Task: estimate the r²SCAN+rVV10 with HSE06 band edges result for Cs₂PtC₂(101̄0) [P3̄m1] on copper indium sulfide (103) [I4̄2d].
Answer: valence band offset (film relative to the substrate) 0.685 eV and conduction band offset (film relative to the substrate) 1.01 eV